When the ($\mathrm{N_{O}}$–$\mathrm{Li_{i}}$) defect complex in wurtzite zinc(II) oxide (P6$_{3}$mc, #186) (charge +1, spin 1/2, about Cs symmetry, nucleus: Zn with 3 O at 1.97 to 2.00 Å and 1 N at 1.98 Å, 1.98 Å from the atom with the most spin) is calculated with r2SCAN on HSE06 geometries (remark: the isotropic part lacks core polarization), the isotropic hyperfine coupling constant of ⁶⁷Zn is -12.4 MHz and the ⁶⁷Zn anisotropic hyperfine constant b (A∥ = a + 2b) is 4.43 MHz.